r²SCAN run on BaAu2Sn2 in No. 129 finished: hyperbolic bandwidth = 0.00 eV, ⟨ε_2^inter⟩ (800–2500 nm) = 25
r²SCAN run on CaLa2Au in No. 63 finished: hyperbolic bandwidth = 0.00 eV, ⟨ε_2^inter⟩ (800–2500 nm) = 41
r²SCAN run on Pd5AlP in P4/mmm finished: hyperbolic bandwidth = 0.00 eV, ⟨ε_2^inter⟩ (800–2500 nm) = 38
r²SCAN run on BaAg3In2 in No. 191 finished: hyperbolic bandwidth = 0.00 eV, ⟨ε_2^inter⟩ (800–2500 nm) = 31